Simulation summary

RuMn (space group Pm-3m) / r2SCAN meta-GGA / net moment: 1.6 μB/atom